DFT results

r2SCAN run on Heusler ScPd₂Sn finished: mass density = 8.93 g/cm³, energy relative to competing phases = -36 meV per atom, cohesive energy per atom = 4.74 eV per atom, density of states at the Fermi energy = 0.42 per eV per atom